DFT results

PET-OMAD-S (machine-learned potential) predicts that chalcopyrite AgAlS2 has a shear modulus (Hill average) of 18.31 GPa, a Young's modulus (Hill average) of 50.59 GPa, an energy relative to the Ama2 structure of -92.93 meV/atom, a Poisson's ratio (Hill average) of 0.382, a longitudinal speed of sound in a polycrystal of 4.897 km/s and a transverse speed of sound in a polycrystal of 2.141 km/s.
PET-OMat-S (machine-learned potential) gives Mn3Al4 [I4/mmm] a shear modulus (Hill average) of 77.24 GPa, a Young's modulus (Hill average) of 194.8 GPa, an elastic constant C11 of 187.3 GPa, an elastic constant C12 of 141.4 GPa, an elastic constant C13 of 100.5 GPa and an elastic constant C33 of 173.8 GPa.
SevenNet-l3i5 (machine-learned potential) predicts that ScB4N5 [I-4] has a shear modulus (Hill average) of 131.9 GPa, a Young's modulus (Hill average) of 338.8 GPa, an elastic constant C11 of 419.8 GPa, an elastic constant C12 of 167.1 GPa, an elastic constant C13 of 184.1 GPa and an elastic constant C33 of 454.4 GPa.
SevenNet-0 (machine-learned potential) gives Pb2B2SiO7 [P-421m] a shear modulus (Hill average) of 58.09 GPa, a Young's modulus (Hill average) of 151.8 GPa, an elastic constant C11 of 223.8 GPa, an elastic constant C12 of 92.00 GPa, an elastic constant C13 of 86.97 GPa and an elastic constant C33 of 200.6 GPa.
PET-OMat-S (machine-learned potential) gives Fe3In4 [C2/m] a shear modulus (Hill average) of 25.31 GPa, a Young's modulus (Hill average) of 65.59 GPa, a highest zone-centre vibration of the computed cell of 242.7 cm⁻¹, a Poisson's ratio (Hill average) of 0.296, a longitudinal speed of sound in a polycrystal of 3.386 km/s and a transverse speed of sound in a polycrystal of 1.823 km/s.
r²SCAN predicts that Hf2Ni2GaBi [P-4m2] (constrained to the Hf2Pt2GaBi lattice) has a shear modulus (Hill average) of 52.25 GPa, a Young's modulus (Hill average) of 123.8 GPa, an elastic constant C11 of 135.4 GPa, an elastic constant C12 of 29.43 GPa and an elastic constant C13 of 29.82 GPa.
PET-OMat-S (machine-learned potential) predicts that RuGe [P6/mmm] has a shear modulus (Hill average) of 65.69 GPa, a Young's modulus (Hill average) of 174.4 GPa, an elastic constant C11 of 267.7 GPa, an elastic constant C12 of 201.2 GPa, an elastic constant C13 of 59.74 GPa and an elastic constant C33 of 343.8 GPa.
GGA-PBEsol predicts that Na3ScCl6 [R-3] (constrained to the Na3LuCl6 lattice) has a shear modulus (Hill average) of 9.79 GPa, a Young's modulus (Hill average) of 24.94 GPa, an elastic constant C11 of 28.50 GPa, an elastic constant C12 of 11.53 GPa and an elastic constant C13 of 12.60 GPa.
vdW-DF-cx gives CdAlSbSe [R3m] a shear modulus (Hill average) of 21.05 GPa, a Young's modulus (Hill average) of 55.54 GPa, an elastic constant C11 of 83.50 GPa, an elastic constant C12 of 35.95 GPa and an elastic constant C13 of 32.05 GPa.
MACE-MPA-0 (machine-learned potential) gives AgAuSnO2 [C2/c] (constrained to the AgAuPbO2 lattice) a shear modulus (Hill average) of 8.20 GPa, a Young's modulus (Hill average) of 22.19 GPa, a Poisson's ratio (Hill average) of 0.353, a longitudinal speed of sound in a polycrystal of 2.103 km/s, a transverse speed of sound in a polycrystal of 1.004 km/s and an elastic Debye temperature of 126.9 K.
MACE-MPA-0+D3(BJ) (machine-learned potential) gives SiGeSb2Se6 [R-3] (R-3 order with 100% unlike pairs) a shear modulus (Hill average) of 9.95 GPa, a Young's modulus (Hill average) of 25.65 GPa, a highest zone-centre vibration of the computed cell of 385.9 cm⁻¹, an energy relative to the R3 order of -0.385 meV/atom and a Poisson's ratio (Hill average) of 0.290.
PET-OMAD-S (machine-learned potential) predicts that Cu7Cd [Fm-3m] (constrained to the Cu7In lattice) has a shear modulus (Hill average) of 45.29 GPa, a Young's modulus (Hill average) of 121.7 GPa, an elastic constant C11 of 159.8 GPa, an elastic constant C12 of 114.1 GPa, an elastic constant C44 of 71.37 GPa and a Poisson's ratio (Hill average) of 0.343.
PET-OMat-S (machine-learned potential) gives Cu3AgPb2S4Se2 [P1] a shear modulus (Hill average) of 12.55 GPa, a Young's modulus (Hill average) of 34.94 GPa, a Poisson's ratio (Hill average) of 0.393, a longitudinal speed of sound in a polycrystal of 3.486 km/s, a transverse speed of sound in a polycrystal of 1.466 km/s and an elastic Debye temperature of 171.9 K.
PET-MAD-S 1.6 (machine-learned potential) predicts that Ba3Ag2Sb4 [C2/m] has a shear modulus (Hill average) of 17.78 GPa, a Young's modulus (Hill average) of 46.32 GPa, a Poisson's ratio (Hill average) of 0.303, a longitudinal speed of sound in a polycrystal of 3.193 km/s, a transverse speed of sound in a polycrystal of 1.698 km/s and an elastic Debye temperature of 175.5 K.
PET-OMat-S (machine-learned potential) predicts that Zr2Ta3NbN2 [P4mm] has a shear modulus (Hill average) of 72.57 GPa, a Young's modulus (Hill average) of 193.2 GPa, an elastic constant C11 of 270.6 GPa, an elastic constant C12 of 134.7 GPa, an elastic constant C13 of 147.4 GPa and an elastic constant C33 of 326.0 GPa.
PET-OMat-S (machine-learned potential) predicts that MgZrAg [P4/nmm] has a shear modulus (Hill average) of 32.59 GPa, a Young's modulus (Hill average) of 83.69 GPa, an elastic constant C11 of 106.8 GPa, an elastic constant C12 of 35.42 GPa, an elastic constant C13 of 53.25 GPa and an elastic constant C33 of 83.51 GPa.
MACE-MPA-0 (machine-learned potential) predicts that MnAu4Cd3 [I4/mmm] has a shear modulus (Hill average) of 16.46 GPa, a Young's modulus (Hill average) of 46.51 GPa, an elastic constant C11 of 131.6 GPa, an elastic constant C12 of 50.52 GPa, an elastic constant C13 of 86.49 GPa and an elastic constant C33 of 94.00 GPa.
SevenNet-l3i5 (machine-learned potential) gives Hf3Zr3FeBi2 [P-62m] a shear modulus (Hill average) of 27.06 GPa, a Young's modulus (Hill average) of 75.15 GPa, an elastic constant C11 of 148.6 GPa, an elastic constant C12 of 100.7 GPa, an elastic constant C13 of 100.1 GPa and an elastic constant C33 of 119.7 GPa.
PET-OMat-S (machine-learned potential) gives RbCoO2 [P63/mmc] a shear modulus (Hill average) of 85.04 GPa, a Young's modulus (Hill average) of 200.5 GPa, an elastic constant C11 of 257.2 GPa, an elastic constant C12 of 24.47 GPa, an elastic constant C13 of 25.01 GPa and an elastic constant C33 of 273.0 GPa.
PET-MAD-S 1.6 (machine-learned potential) predicts that AlB4N5 [I-4] has a shear modulus (Hill average) of 273.1 GPa, a Young's modulus (Hill average) of 654.3 GPa, an elastic constant C11 of 681.4 GPa, an elastic constant C12 of 174.1 GPa, an elastic constant C13 of 222.0 GPa and an elastic constant C33 of 648.8 GPa.
PET-MAD-S 1.6 (machine-learned potential) predicts that Cd3AlGa2Bi3Te3 [Cc] has a shear modulus (Hill average) of 18.93 GPa, a Young's modulus (Hill average) of 48.97 GPa, a highest zone-centre vibration of the computed cell of 288.4 cm⁻¹, an energy relative to the Cm order with 67% unlike pairs of -0.349 meV/atom, a Poisson's ratio (Hill average) of 0.294 and a longitudinal speed of sound in a polycrystal of 3.229 km/s.
EAM (force field) gives Ni2AgCu2Al5 [C2/m] (remark: doubtful: it relaxed to a cell whose proportions differ from the given one's by over 8%) a shear modulus (Hill average) of 10.89 GPa, a Young's modulus (Hill average) of 31.34 GPa, a Poisson's ratio (Hill average) of 0.439, a longitudinal speed of sound in a polycrystal of 4.439 km/s, a transverse speed of sound in a polycrystal of 1.464 km/s and an elastic Debye temperature of 197.1 K.
GGA-PBEsol predicts that Sn3P4 [P-43m] has a shear modulus (Hill average) of 29.31 GPa, a Young's modulus (Hill average) of 71.74 GPa, an elastic constant C11 of 69.54 GPa, an elastic constant C12 of 30.21 GPa and an elastic constant C44 of 38.30 GPa.
SevenNet-l3i5 (machine-learned potential) gives Co2PtFe4 [I4mm] a shear modulus (Hill average) of 47.52 GPa, a Young's modulus (Hill average) of 134.6 GPa, a Poisson's ratio (Hill average) of 0.417, a longitudinal speed of sound in a polycrystal of 5.671 km/s, a transverse speed of sound in a polycrystal of 2.144 km/s and an elastic Debye temperature of 313.7 K.